DFT results

Task: estimate the r2SCAN+rVV10 result for the etch step (*Ge)2(*GeF)SiF + F2(g) → (*Ge)(*GeF)SiF2 + *GeF (F2 breaking the Si-Ge back bond) on Si0.5Ge0.5(100)-(2×1), with one F on each dimer atom (at the Si that starts bonded to F at 1.59, Ge at 2.38, Ge at 2.38 and Ge at 2.46 Å, whose 2.38 Å bond breaks, 1.22 nm² cell) (remark: its k-points omit Γ, so the gap may be too wide; one random arrangement of the alloy).
Answer: energy of the highest occupied state of the initial slab, referenced to vacuum -7.05 eV, E_LUMO (slab, before reaction, vs. vacuum) -5.64 eV, highest occupied energy level of the slab relative to vacuum after the reaction step and removal of any gaseous product -7.18 eV and lowest unoccupied energy level of the slab relative to vacuum after the reaction step and removal of any gaseous product -5.61 eV

Task: estimate the r2SCAN+rVV10 result for the etch step (*O)SiF3 + FNO(g) → *ONO + SiF4(g) (FNO breaking the last Si-O back bond; once the site has reacted with 2 HF) on α-cristobalite SiO2 cut along the (101) plane and hydroxylated to 4.9 Q³ Si–OH groups per nm² (periodic slab with a lateral area of 1.63 nm²).
Answer: energy of the highest occupied state of the initial slab, referenced to vacuum -8.26 eV, E_LUMO (slab, before reaction, vs. vacuum) -1.62 eV, highest occupied energy level of the slab relative to vacuum after the reaction step and removal of any gaseous product -8.03 eV and lowest unoccupied energy level of the slab relative to vacuum after the reaction step and removal of any gaseous product -4.47 eV

Q: What does r2SCAN+rVV10 give for the etch step (*Ge)(*GeH)2Ge• + BCl3(g) → (*Ge)(*GeH)2GeCl + BCl2(g) (the dangling bond taking Cl from BCl3) on (110) surface of germanium with every outermost atom terminated by a single hydrogen atom (periodic slab with a lateral area of 1.36 nm²) (remark: its k-points omit Γ, so the gap may be too wide)?
A: The energy of the highest occupied state of the initial slab, referenced to vacuum is -4.88 eV, the E_LUMO (slab, before reaction, vs. vacuum) is -4.07 eV and the highest occupied energy level of the slab relative to vacuum after the reaction step and removal of any gaseous product is -5.20 eV.

Q: What does r2SCAN+rVV10 give for the etch step (*Si)Si(OH)3 + H2O(g) + NH3(g) → *SiH + NH3(g) + Si(OH)4(g) (H2O breaking the last Si-Si back bond, with NH3 as the proton's relay; once the site has reacted with 2 H2O) on (110) surface of silicon with every outermost atom terminated by a single hydrogen atom (periodic slab with a lateral area of 1.25 nm²) (remark: its k-points omit Γ, so the gap may be too wide; may include the relief of strain in an etched pit)?
A: The highest occupied energy level of the slab relative to vacuum after the reaction step and removal of any gaseous product is -5.35 eV and the lowest unoccupied energy level of the slab relative to vacuum after the reaction step and removal of any gaseous product is -3.23 eV.

Task: estimate the r2SCAN+rVV10 result for the reaction N-H* + GeF4 → N-GeF3* + HF (first ligand exchange) on β-Si3N4(0001) with 6.0 NH2 and 6.0 NH per nm² (1.50 nm² cell).
Answer: highest occupied level of the slab relative to the vacuum level after the reaction and removal of any gaseous product -5.03 eV, slab LUMO energy relative to vacuum after the reaction step (any gaseous product removed) -1.53 eV and change in slab dipole per cell along the outward normal from before to after the step, once any volatile product has left -0.65 e Å

Q: What does r2SCAN+rVV10 give for the etch step *Zr + *OH + HF(g) + NH3(g) → *Zr-F + H2O(g) + NH3(g) (HF turning OH into H2O, with NH3 as the proton's relay) on hydroxylated (001) surface of monoclinic ZrO2, with bridging OH at 7.5 nm⁻² (periodic slab with a lateral area of 1.07 nm²)?
A: The energy of the highest occupied state of the initial slab, referenced to vacuum is -7.10 eV, the E_LUMO (slab, before reaction, vs. vacuum) is -2.71 eV, the highest occupied energy level of the slab relative to vacuum after the reaction step and removal of any gaseous product is -7.23 eV and the lowest unoccupied energy level of the slab relative to vacuum after the reaction step and removal of any gaseous product is -2.77 eV.